HSE06 hybrid DFT gives rhombohedral Ni2FeGeO6 in No. 146 a DOS within ~0.4 eV of E_F of 0.186 states/eV per atom, a spin polarization ratio near the Fermi energy of 100 % and a largest single-site spin moment (m_max) of 4.132 Bohr magnetons.
r2SCAN meta-GGA predicts that rhombohedral AlGa3N2P2 in No. 160 has a cell parameter a of 3.519 Å, a cell length c of 34.84 Å, a D_calc of 4.348 g/cm3, an avg. NN distance r_NN of 2.049 Å and a shortest nearest-neighbor distance of 1.884 Å.
HSE06 hybrid DFT gives O substituting for N (next to 3 Nb and 3 Ta) in Ta2Nb3CN4 in P-6m2 (1 in 16) an energy of substitution of -1.69 eV.
SCAN predicts that a (001)-oriented surface of monoclinic Al2Ge2O7 in No. 15 (9.1 Å film) has an E_vac − E_CBM of 4.28 eV.
HSEsol predicts that a (010)-oriented surface of orthorhombic scandium indium nitride ScIn2N3 in No. 71 (7.0 Å film) has a computed E_g (direct) of 1.478 eV.
r2SCAN meta-GGA predicts that a Sb_S center (5-fold site) in orthorhombic strontium tin sulfide SrSnS3 in No. 63 (1 in 18) has a total spin moment per cell of 1 Bohr magnetons and a largest single-site spin moment (m_max) of 0.414 Bohr magnetons.
r2SCAN+rVV10 predicts that an Al_Ge center in trigonal GeSb4Se4 in No. 164 (14.3% Al) (remark: doubtful: the k-mesh, or the interpolation on it, may be too coarse) has a cell parameter a of 4.084 Å, a cell length c of 16.67 Å, an average nearest-neighbor distance at the 6-coordinate dopant site of 2.668 Å and a ΔV_atom/V_atom of -1.363 %.
GGA-PBEsol predicts that BaCoAuP in P4/nmm has a bulk modulus B of 78 GPa.
r2SCAN+D3(BJ)-ATM gives AgInTe2 in Pna21 a ΔH_f of -0.34 eV/atom. In the lab, AgInTe2 (I-42d) shows a formation enthalpy of -123 kJ/mol.
r2SCAN+rVV10 gives a Bi_Ge center (next to 2 S and 1 Se) in monoclinic SnGeSSe in No. 6 (25% Bi) a cell parameter a of 4.466 Å, a cell parameter along the b axis of 3.945 Å, a cell length c of 11.24 Å, an average nearest-neighbor distance at the 3-coordinate dopant site of 2.904 Å and a ΔV_atom/V_atom of 2.712 %.
HSE06 hybrid DFT gives the (110) surface of RuPtNiAl3 in P4mm (8.6 Å film) a DOS within ~0.2 eV of E_F of 0.195 states/eV per atom.
HSE06 hybrid DFT gives a Ga_Sn center in hexagonal Ta2V3Sn intermetallic in No. 194 (16.7% Ga) a DOS within ~0.4 eV of E_F of 0.771 states/eV per atom.
LC-ωPBE predicts that trigonal indium tin vanadium bromide InSnVBr6 in No. 149 (remark: doubtful: it relaxed to a cell whose proportions differ from the given one's by over 8%) has a computed largest spacing between adjacent energy levels near the Fermi level of 4.736 eV, a computed ε(lowest unoccupied) − ε(highest occupied) of 4.736 eV and a largest single-site spin moment (m_max) of 2.686 Bohr magnetons.
BEEF-vdW predicts that a (001)-oriented surface of monoclinic PdNi2Sn4 intermetallic in No. 12 (10.1 Å film) (remark: doubtful: it includes the strain energy of another functional's geometry) has a γ_surf of 0.92 J m-2.
GGA-PBEsol predicts that a (010) film of Pt5Ni intermetallic (about 12 Å thick, with Pd for the outermost Pt) has an avg. NN distance r_NN of 2.659 Å, a thickness between the outermost atoms of 9.428 Å and a nearest-neighbour distance from a substitution site to the rest of the slab of 2.644 Å.
TM predicts that monoclinic AuAsTe in No. 14 has an atomic volume of 25.5 Å³/atom.